Computed values

r2SCAN+rVV10 predicts that ordered GaAs₀.₂₅P₀.₇₅ (space group Amm2) has a total magnetic moment per atom of 0.00 μ_B/atom. r2SCAN+D3 predicts that a (110) slab of ordered Cd₀.₇₅Zn₀.₂₅Te (space group I4̄2m) has an IE (semilocal DFT) of 5.48 eV and a χ (semilocal DFT) of 4.14 eV. r²SCAN predicts that MgZr4N (space group C2/c) has a D_calc of 5.59 g cm⁻³, an E_hull (compound itself excluded from the hull) of 47 meV/atom, an E_coh of 5.52 eV/atom and a density of states at the Fermi level of 0.51 per eV per atom. r²SCAN predicts that BaSn₂S₅ (space group Pccn) has a B0 of 35 GPa. the study of adsorption in the RPA (on RPBE's orbitals and structures) gives the (001) surface of MgNi2Si2 (space group Cmcm) a RPA energy of CO bound to a single surface atom minus that at its lowest-energy other site of -0.23 eV. r²SCAN gives a (001) slab of LiCuP (space group P4/nmm) a γ_surf of 0.50 J/m2. r²SCAN predicts that a (210) slab of ordered Mg₀.₅Cd₀.₅Te (space group P4̄m2) has a γ_surf of 0.42 J/m2. r²SCAN gives Hf₇Zn₆ (space group I4/mmm) a total magnetic moment per atom of 0.00 μ_B/atom.